DFT results

Task: estimate the HSE result for AgCrSnSe$_2$S$_2$ (Imm2, #44).
Answer: calculated E$_g$ 0.83 eV

Task: estimate the r2SCAN+rVV10 result for the (02$\bar{2}$1) surface plane of NaOCN (R3m, #160).
Answer: surface energy γ 0.40 J/m2

In experiments on SrP2O6 (amorphous), the density is 3.2 g/cm³.
Q: What does r2SCAN0 give for SrP$_2$O$_6$ (P2$_1$/c, #14)?
A: The calculated E$_g$ (direct) is 8.74 eV, the crystallographic density D$_x$ is 3.30 g/cm^3 and the ΔE vs. competing phases is -22 meV atom⁻¹.

Task: estimate the r²SCAN result for the (100) surface plane of BaHg$_2$Sn$_2$ (P4/nmm, #129).
Answer: surface energy γ 0.50 J/m2

Q: What does DD-r2SCANH with spin-orbit coupling give for ZnBe$_2$Te$_3$ (Cc, #9)?
A: The smallest vertical gap relative to the band gap E$_g$, both from DD-r2SCANH is 0.45 eV.

Task: estimate the r²SCAN result for DyFe2B2 (Fddd, no. 70) (remark: 4f moments left out).
Answer: maximum on-site magnetic moment 1.63 μ_B, saturation magnetic polarisation J$_s$ 0.00 T, spin polarization ratio at the Fermi energy (absolute value) 0.00 % and energy change from FM to the most stable non-FM ordering -99 meV per magnetic atom

Task: estimate the r2SCAN+rVV10 result for BiSc(BO$_3$)$_2$ (R$\bar{3}$, #148).
Answer: net magnetic moment μ 0.00 Bohr magnetons per atom

Task: estimate the HSE result for AgCdAlTe$_3$ (C222, #21).
Answer: volume 32.2 A^3/atom

Task: estimate the HSE result for YTa$_3$O$_9$ (P2$_1$/m, #11).
Answer: net magnetic moment μ 0.00 Bohr magnetons per atom

Q: What does r2SCAN+rVV10 give for SrMg$_2$Ga$_2$N$_4$ (Cm, #8)?
A: The calculated E$_g$ is 2.31 eV.

Task: estimate the r²SCAN result for La$_2$Ir$_2$Ge (C2/c, #15).
Answer: net magnetic moment μ 0.00 Bohr magnetons per atom

As measured, FeAs2 (Pnnm) has a band gap of 0.2 eV (marcasite/loellingite type, 300 to 550 K, thermal gap, from slope Eg/2kT, resistivity vs temperature).
Q: What does r²SCAN give for FeAs2 (Pnnm)?
A: The calculated E$_g$ is 0.51 eV.

Task: estimate the GGA-PBEsol result for the (100) surface plane of Ti$_3$Si (P4$_2$/n, #86).
Answer: surface energy γ 2.24 J/m2

Q: What does r2SCAN+rVV10 give for GeSb2Se4 (R3m)?
A: The bulk modulus B$_0$ is 37 GPa.

Q: What does r2SCAN+rVV10 give for the (101) surface plane of Na$_2$HgPb (Cmcm, #63)?
A: The surface energy γ is 0.51 J/m2.

Task: estimate the r2SCAN+U result for Y$_3$FeO$_6$ (Cmc2$_1$, #36).
Answer: crystallographic density D$_x$ 5.22 g/cm^3 and ΔE vs. competing phases 16 meV atom⁻¹

Task: estimate the r²SCAN result for Mn$_3$Fe$_2$Si$_3$ (P6$_3$/mcm, #193).
Answer: bulk modulus B$_0$ 161 GPa

Task: estimate the r²SCAN result for the (001) surface plane of AgIn$_5$Se$_8$ (P$\bar{4}$2m, #111).
Answer: surface energy γ 0.19 J/m2

Q: What does r²SCAN give for NbMo$_3$ (Immm, #71)?
A: The rms Fermi velocity is 8.55 10⁵ m/s, the plasma frequency ω$_p$ along a is 7.63 eV, the plasma frequency for light polarized along b is 7.79 eV and the intraband plasma frequency for c-axis polarisation is 6.95 eV.

Task: estimate the r²SCAN result for the (111) surface plane of OsIr$_3$ (Pm$\bar{3}$m, #221).
Answer: surface energy γ 2.59 J/m2

Q: What does HSE give for Ba$_3$SrMg$_2$Te$_2$O$_{12}$ (R3m, #160)?
A: The calculated E$_g$ is 4.11 eV.

Q: What does r2SCAN, for the best-conducting or the mean polarisation give for Nd$_3$Cu$_4$Sn$_4$ (Immm, #71) (remark: above a zero of ε1 at 0.79 eV that is too damped to count)?
A: The energy of the lowest-lying plasmon mode for the most conducting or the mean polarization is 13.82 eV.

Task: estimate the r2SCAN+U result for BaCoF6 (R-3m).
Answer: maximum on-site magnetic moment 0.90 μ_B, saturation magnetic polarisation J$_s$ 0.00 T and energy change from FM to the most stable non-FM ordering -1 meV per magnetic atom

Task: estimate the r²SCAN result for CaSO$_3$ (Pnma, #62).
Answer: volume 13.8 A^3/atom